Fe4TiSi3 (P4/mmm) (+1% biaxial strain in the (001) plane) was studied in DFT-PBEsol, where its electronic density of states near the Fermi level (within about 0.2 eV) equals 0.257 states/eV per atom, its strain energy equals 3.269 meV per atom and its average in-plane normal stress (+ tensile, − compressive) equals 5.099 GPa.

Within DFT-PBEsol, Hg3Cu7 (C2/m) is found to have an atomic volume of 14 Å³ per atom.

Ga₅InP₆ (#25) was studied in GFN1-xTB (tight binding), where its bulk modulus B equals 71 GPa.

VMnAl2 (P4/mmm) was studied in hybrid DFT (HSE06), where its electronic density of states near the Fermi level (within about 0.2 eV) equals 0.400 states/eV per atom, its spin polarization around the Fermi energy equals -40.34 % and its largest single-site spin moment (m_max) equals 3.325 μB.

Al4B2N2As3P (P1) (at 5 GPa) was studied in evGW0@r2SCAN, where its calculated band-gap energy equals 0.9 eV.

Within MACE-MPA-0 (machine-learned potential), Al₄ZnAs₄Se (#160) is found to have a bulk modulus B of 78 GPa.

Within HSE06+BSE, HfCdF₆ (#123) (P4/mmm order with 67% unlike pairs) is found to have a binding energy E_bind of the lowest momentum-direct exciton of 2.215 eV, a spectral position of the lowest-energy bright exciton of 5.134 eV, a strong-absorption onset (α = 10 μm⁻¹) of 5.018 eV, an optical reflectivity at a wavelength of 589 nm of 4.197 % and a n(589 nm) of 1.515.

Within hybrid DFT (HSE06), FeRuSr₂O₆ (#12) (-0.5% uniaxial strain along [100]) is found to have a mean transverse strain ε_trans of 0.132 %.

Within PET-OMat-S (machine-learned potential), SnCu₆Sr₂ (#12) (remark: without LO-TO splitting) is found to have a highest-frequency Γ mode without LO–TO splitting of 198 cm-1.

Within DFT (r2SCAN), HgLi₂SiS₂Se₂ (#42) is found to have an atomic volume of 22 Å³ per atom.

V₄N (#221) was studied in DFT-PBEsol (remark: without LO-TO splitting), where its highest-frequency Γ mode without LO–TO splitting equals 731 cm-1.

Within r2SCAN+D3(BJ), Sn₃SiS₄Se₄ (#10) (+1.5% biaxial strain in the (100) plane) is found to have an atomic volume of 24 Å³ per atom.